the reactant complex of the gas-phase abstraction Al(CH3)2Cl + H → Al(CH2)(CH3)Cl + H2, doublet by ωB97X-D3(BJ) -> carbon–hydrogen distance for the bond that the reaction cleaves 1.09 angstrom, MBO of the C–H bond that breaks in the reaction 0.95, interatomic distance for the H-H bond made in the reaction 2.97 angstrom, bond order (Mayer) of the H-H bond created by the reaction 0.00
gaseous CHFCl⁻, singlet, anion of: chlorofluoromethyl radical by ωB97X-D3(BJ) -> d(C–H) 1.110 angstrom, d(C–F) 1.436 angstrom, d(C–Cl) 1.960 angstrom, chlorine–carbon–fluorine angle 102 deg, chlorine–carbon–hydrogen angle 95 deg, fluorine–carbon–hydrogen angle 101 deg
the reactant complex of the gas-phase abstraction AlH(CH3)2 + Cl → AlH(CH2)(CH3) + HCl, doublet by ωB97X-D3(BJ) -> carbon–hydrogen distance for the bond that the reaction cleaves 1.09 angstrom, MBO of the C–H bond that breaks in the reaction 0.95, distance between the Cl and H atoms that become bonded in the reaction 3.32 angstrom, Mayer bond index of the Cl-H bond that the reaction creates 0.00
gaseous CH2Br, name: bromomethyl radical by ωB97X-D3(BJ) -> centre-to-ligand C–H distance 1.078 angstrom, d(C–Br) 1.841 angstrom, bromine–carbon–hydrogen angle 118 deg, angle between two C–H bonds 124 deg